Calculated properties

- In2GeP2 (Imm2): DFT-r2SCAN net moment 0.00 μB/atom
- YMn4Ni8 (P6/mmm): DFT-r2SCAN volume 12.9 Å³/atom
- TaNbB2 (Pmmn): DFT-PBE density 10.75 g/cm³, energy above competing phases -2 meV/atom, cohesive energy 7.72 eV/atom, states at Fermi level 0.23 per eV per atom
- Ca3AlN3 (C2/m): DFT-r2SCAN energy of formation -1.18 eV/atom
- Li4BaMgTe4 (I-4m2): DFT-r2SCAN density 4.14 g/cm³, cohesive energy 3.21 eV/atom
- AlP2O5N (F222): DFT-r2SCAN computed band gap 5.99 eV
- Sr2Cu3O5 (Cmmm): DFT-r2SCAN energy of formation -1.70 eV/atom
- HfOsSi (Ama2): DFT-r2SCAN density 14.10 g/cm³, energy above competing phases 13 meV/atom, cohesive energy 7.28 eV/atom, states at Fermi level 0.34 per eV per atom
- SrCo2O6 (P-31m): DFT-r2SCAN density 4.57 g/cm³, cohesive energy 4.57 eV/atom, states at Fermi level 0.49 per eV per atom
- Hg3S2 (P3_221): HSE06+D3 volume 23.9 Å³/atom
- B1 magnesium monoxide: r2SCAN+U density 3.60 g/cm³; vs lab value: density = 3.58 g/cm³ (Irtran 5)
- Cs2HgMnF6 (Fm-3m): r2SCAN+U density 5.99 g/cm³, energy above competing phases 53 meV/atom
- Nd(OH)3·H2O (P2_1/m): r2SCAN+rVV10 energy of formation -1.76 eV/atom
- SrB3PO8 (P2_12_12_1): G0W0 with the Bethe-Salpeter equation (from r2SCAN) computed optical gap by G0W0 and the Bethe-Salpeter equation 8.50 eV, energy of the lowest direct exciton by G0W0 and the Bethe-Salpeter equation 8.50 eV, computed binding energy of the exciton that the optical gap counts 0.83 eV
- LaOsC2 (Amm2): DFT-PBE density 9.45 g/cm³, energy above competing phases 135 meV/atom, cohesive energy 7.15 eV/atom, states at Fermi level 0.40 per eV per atom
- AgHfBS4 (Cmcm): DFT-r2SCAN volume 18.5 Å³/atom